First-principles data

## (001)-oriented rocksalt barium selenide surface, 13.1 Å thick film
PBEsol results
ionization potential: 4.25 eV
experimental value: BaSe (cubic, Fm-3m): ionisation energy = 4.7 eV (298 K, photoelectric threshold)

## (001)-oriented ordered Ge0.4Si0.6 surface in C2/m, 16.0 Å slab, dangling bonds saturated with H
HSE06@PBE results
ionization potential: 5.04 eV

## Ge5Si in I-4m2, (100) surface, 4.0 Å film, hydrogen-capped
LDA results
ionization potential: 5.03 eV

## (11-20)-oriented ordered In0.6Ga0.2Al0.2P surface in R3m, 6.1 Å thick film
HSE03 results
ionization potential: 5.70 eV

## (11-20)-oriented ordered InP0.5Sb0.5 surface in R3m, 4.4 Å thick film
PBE results
ionization potential: 4.94 eV

## (100)-oriented Al2AsGaSb2 surface in Imm2, 6.4 Å thick film
HSE06@PBE results
ionization potential: 5.34 eV

## (001)-oriented AgLuSe2 surface in P212121, 13.4 Å thick film
r2SCAN results
ionization potential: 6.15 eV

## CaCuP in P63/mmc, (11-20) surface, 8.0 Å film
r2SCAN results
ionization potential: 3.68 eV

## (100)-oriented zinc metastannate surface in C2/m, 6.3 Å thick film
PBEsol results
ionization potential: 6.24 eV

## (100)-oriented ferroelectric orthorhombic zirconia surface, 10.5 Å thick film
PBEsol results
ionization potential: 7.35 eV

## (11-20)-oriented Pb4Se4SnTe surface in R3m, 6.5 Å thick film
PBEsol results
ionization potential: 4.47 eV

## HfSiC2 in R3m, (11-20) surface, 8.2 Å film
PBEsol results
ionization potential: 3.84 eV

## InTe, sheet
LDA results
ionization potential: 4.98 eV

## (11-20)-oriented ordered GaP0.2As0.8 surface in R3m, 4.0 Å thick film
WC results
ionization potential: 5.21 eV

## (010)-oriented C2KLaO6 surface in Cm, 5.2 Å thick film
PBE+D4 results
ionization potential: 6.24 eV

## WMoS2Te2 in Cm, sheet, 1 layer
vdW-DF-C09 results
remark: doubtful
ionization potential: 5.83 eV